DFT results

One Ga atom replacing one Si atom at the (5,3)-type triple Shockley SF on (0001) in SiC [P6_3mc] (4H polytype, Zhdanov numbers counted towards the Si face, charge -1, relative to its hexagonal site in the bulk on the polar fault's lower-energy side) was studied in r2SCAN (VASP) (remark: not checked against measurements; uncertain by about 0.01 eV from the potential step across the fault), where its segregation energy E_seg (negative if favorable) in locally cubic stacking, 0.9 Å from the fault center on the anion-face side equals 0.139 eV, its site energy ΔE in a hexagonal (h) stacking environment, 1.6 Å from the centre of the planar defect towards the cation-terminated face equals 0.065 eV, its segregation energy E_seg (negative if favorable) in locally cubic stacking, 3.5 Å from the fault center on the anion-face side equals 0.206 eV, its E_seg (cubic stacking, 4.1 Å from the fault midplane toward the cation face) equals 0.122 eV and its segregation energy E_seg (negative if favorable) in locally cubic stacking, 13.5 Å from the fault center on the anion-face side equals 0.307 eV.